{"compound": "ordered Sc0.25Ga0.75N", "space_group": "Cm", "system": "Ga on the N site, on the 2a site, fractional coordinates 0.31, 0, 0.3", "method": "DD-RSH-CAM", "remark": "further charges may be stable", "(2+/4+) thermodynamic transition level above the valence band edge [eV]": 1.93, "(2+/4+) thermodynamic transition level below the conduction band edge [eV]": 1.81, "(1+/2+) thermodynamic transition level above the valence band edge [eV]": 2.22, "(1+/2+) thermodynamic transition level below the conduction band edge [eV]": 1.53, "(0/1+) thermodynamic transition level above the valence band edge [eV]": 2.34, "(0/1+) thermodynamic transition level below the conduction band edge [eV]": 1.40}
{"compound": "BaGeOF4", "space_group": "Pbcm", "system": "Ba vacancy defect", "method": "HSE06", "(1-/2+) thermodynamic transition level above the valence band edge [eV]": 1.04, "(1-/2+) thermodynamic transition level below the conduction band edge [eV]": 5.24, "(2-/1-) thermodynamic transition level above the valence band edge [eV]": 1.34, "(2-/1-) thermodynamic transition level below the conduction band edge [eV]": 4.94}
{"compound": "Ag2CdSiSe2S2", "space_group": "C2", "system": "Al substituting for Si", "method": "r2SCAN with HSE06 band edges", "(1-/0) thermodynamic transition level above the valence band edge [eV]": 0.15, "(1-/0) thermodynamic transition level below the conduction band edge [eV]": 1.57}
{"compound": "Na2BeSiO4", "space_group": "P21/c", "system": "Li on Be's site", "method": "HSE06", "remark": "further charges may be stable", "(1-/0) thermodynamic transition level above the valence band edge [eV]": 0.98, "(1-/0) thermodynamic transition level below the conduction band edge [eV]": 5.55}
{"compound": "InAl2P3", "space_group": "Cc", "system": "Si substituting for Al, on the 4a site, fractional coordinates 0.0, 0.42, 1", "method": "r2SCAN with HSE06 band edges", "(0/1+) thermodynamic transition level above the valence band edge [eV]": 2.28, "(0/1+) thermodynamic transition level below the conduction band edge [eV]": 0.04}
{"compound": "Ge(SO3)2", "space_group": "P21/c", "system": "O vacancy, site 4e at 0.28 0.17 0.97", "method": "r2SCAN with HSE06 band edges", "(2-/1-) thermodynamic transition level above the valence band edge [eV]": 4.30, "(2-/1-) thermodynamic transition level below the conduction band edge [eV]": 0.77}
{"compound": "BaYAgSe3", "space_group": "Cmcm", "system": "Ba vacancy defect", "method": "HSE06", "remark": "further charges may be stable", "(2-/1-) thermodynamic transition level above the valence band edge [eV]": 0.12, "(2-/1-) thermodynamic transition level below the conduction band edge [eV]": 1.95}
{"compound": "LuBiO3", "space_group": "Pnma", "system": "Ni substituting for Lu", "method": "HSE06", "(1-/0) thermodynamic transition level above the valence band edge [eV]": 0.05, "(1-/0) thermodynamic transition level below the conduction band edge [eV]": 3.91, "(3-/1-) thermodynamic transition level above the valence band edge [eV]": 3.22, "(3-/1-) thermodynamic transition level below the conduction band edge [eV]": 0.74}